DFT results

## LaAsS in Pnma
r²SCAN results
average volume per atom: 24.1 Å³/atom

## CoPd2Ge5Sb3 in P1
r²SCAN results
average volume per atom: 20.0 Å³/atom

## HgZn2S2Se in P3m1
Stillinger-Weber (force field) results
average volume per atom: 22.6 Å³/atom

## MnAg3Pt5 in Imm2
GGA-PBEsol results
average volume per atom: 15.3 Å³/atom

## Pd3NiS8 in R-3m
rev-vdW-DF2 results
average volume per atom: 18.8 Å³/atom

## TaPdTe2 in P2_1/c
r²SCAN+D3(BJ) results
average volume per atom: 24.2 Å³/atom

## VNbO4 in P-42_1m
PET-OMat-S (machine-learned potential) results
average volume per atom: 11.6 Å³/atom

## La3Pt4Cd4 in Immm
PET-OMAD-S (machine-learned potential) results
average volume per atom: 22.6 Å³/atom